First-principles data

Crystal  Space group  Case  Method  DOS within ~0.4 eV of E_F [states/eV per atom]
In4N3As  Pmm2, no. 25  Si on the In site (next to 2 N), 1 in every 16 substituted  r2SCAN  0.073